Task: estimate the optB88-vdW//rev-vdW-DF2 result for the decomposition of *Rh(CH₂CHCH₂)₃ to *Rh(CH₂CHCH₂)₂ and *CH₂CHCH₂ on CO-modified Rh(111) (CO coverage 7.6 nm⁻²) (1.57 nm² surface supercell) (remark: the same calculation in rev-vdW-DF2 missed its lab check on clean surfaces' barriers; an adsorbed state may be short-lived; the path may rise further; only an estimate, as no saddle converged).
Answer: forward barrier Ea,fwd, referenced to the adsorbed reactant 0.34 eV

Q: What does r2SCAN+rVV10//rev-vdW-DF2 give for the bond-breaking step N₂H₄* → NH₂NH* + hydrogen adatom on molybdenum (321) with a preadsorbed (CH₃)₃CN density of 3.0 nm⁻² (1.67 nm² surface supercell) (remark: the same calculation in rev-vdW-DF2 missed its lab check on clean surfaces' barriers; the layer has a lower arrangement that the search missed; the search may have missed a lower arrangement of the layer)?
A: The forward barrier Ea,fwd, referenced to the adsorbed reactant is 0.61 eV.

Task: estimate the r2SCAN+rVV10//rev-vdW-DF2 result for the bond-breaking step N₂H₄* → NH₂NH* + hydrogen adatom on ruthenium (0001) with a preadsorbed C₂H₅ density of 5.9 nm⁻² (1.02 nm² surface supercell) (remark: the same calculation in rev-vdW-DF2 missed its lab check on clean surfaces' barriers).
Answer: forward barrier Ea,fwd, referenced to the adsorbed reactant 0.64 eV, reverse barrier height, Eb,rev, from products at infinite separation on the surface 1.57 eV and transition-state destabilisation relative to the clean surface, both energies referenced to the gas (positive = less stable) 0.93 eV